Calculations on the etch step (*Si)2(*SiH)Si(NH2) + HF(g) + H2O(g) → (*Si)2SiF(NH2) + *SiH2 + H2O(g) (HF breaking the Si-Si dimer bond, with H2O as the proton's relay) on Si(100)-(2×1), with one NH2 and one H on each dimer, and every NH2 on the same side of the row (1.18 nm² cell) with HSE06-D3(BJ)//r2SCAN+rVV10 with a ωB97M-V cluster correction (remark: not checked against measurements) yield a combined adsorption energy E_ads of both molecules in the pre-reaction complex (negative if favourable) of -1.24 eV, an energy of the separated products relative to the separated reactants of -1.63 eV, a ΔE (separated reactants → adsorbed products) of -2.01 eV and a desorption energy of the gas-phase product of 0.37 eV. Calculations on the reaction NH2* + H* → NH3(g) (recombinative desorption) at two neighbouring top atoms (Ga-NH2 and Ga-H) on In₀.₂₅Ga₀.₇₅N(0001) with co-adsorbed H on surrounding sites (fractional H surface coverage 0.75, slab supercell with 1.11 nm² surface area per side) with rev-vdW-DF2//r2SCAN+rVV10 (remark: not checked against measurements; one random arrangement of the alloy) yield a net reaction energy to the desorbed, separated products of 2.16 eV, a reaction energy ΔE before by-product desorption, products adsorbed of 0.65 eV and an E_des of the gaseous product of 1.51 eV. With transition-state theory on ωB97M-V//PBE0-D3(BJ), we obtain for the gas-phase reaction AlH2(OiPr) → AlH3 + Me2CO (remark: not checked against measurements; the saddle lies below the separated products) a log10[k∞(200 °C)/s⁻¹] of -2.6, a log10[k∞(300 °C)/s⁻¹] of 0.9 and a log10[k∞(400 °C)/s⁻¹] of 3.2. Calculations on the gas-phase electron-impact dissociative ionization e + SnCl₃(O₂CH) → SnCl₃⁺ + O₂CH + 2e with r2SCAN-D4//ωB97X-D3(BJ) (remark: not checked against measurements) yield a thermochemical reaction threshold ΔE(0 K) of 12.06 eV. With PBE0-D4//rev-vdW-DF2, we obtain for the formation of one gas-phase Zn₂Cl₄ molecule from 2 formula units of solid ZnCl₂ (layered P42/nmc structure, 2 f.u. per primitive cell) (remark: the same calculation in rev-vdW-DF2 missed its lab check on differences between like compounds) a static sublimation energy without vibrational contributions of 209.8 kJ mol⁻¹ and a sublimation enthalpy ΔH_sub at 298 K of 204.9 kJ mol⁻¹. Calculations on an O atom (bonded to 2 Ga and 1 Zn; 2.75 Å from the defect) at an O vacancy (charge 0; the missing O was bonded to 1 In, 2 Ga and 1 Zn; nearest metals Ga at 1.6 Å, In at 1.7 Å, Ga at 2.5 Å, Zn at 2.6 Å and In at 3.8 Å) in amorphous In-Ga-Zn-O (In:Ga:Zn = 1:2:1) with LAK on r2SCAN geometries (remark: such values missed their lab check; a learned potential made the glass) yield an electric quadrupole coupling constant C_Q of the O-17 nucleus of 4.77 MHz. Calculations on H₂O on clean diamond(100) with an (2×1) reconstruction of unbuckled dimers (adsorbed as the whole molecule, 0.99 per square nanometre) with rev-vdW-DF2//r2SCAN+rVV10 (remark: the same calculation in r2SCAN+rVV10 missed its lab check; at best metastable, as a reacted form is lower in r2SCAN+rVV10) yield a ΔE_ads (negative means binding) of -0.24 eV. Calculations on an O atom (bonded to 3 In; 2.21 Å from the defect) at an O vacancy (charge 0; the missing O was bonded to 3 In and 1 Zn; nearest metals In at 1.5 Å, In at 2.0 Å, Zn at 2.8 Å, In at 2.8 Å and In at 3.3 Å) in amorphous InGaZnO₄ with a low mass density of 5.24 g cm⁻³ with HSE06 on r2SCAN geometries (remark: such values missed their lab check; a learned potential made the glass) yield an electric quadrupole coupling constant C_Q of the O-17 nucleus of -3.99 MHz.